DFT results

[r²SCAN] Nb3V2Ru (space group Cmmm): resistivity times mean free path along worst axis = 13.5 ×10⁻¹⁶ Ω m²
[r²SCAN] AgAl3 (space group P-1): resistivity times mean free path along worst axis = 9.35 ×10⁻¹⁶ Ω m²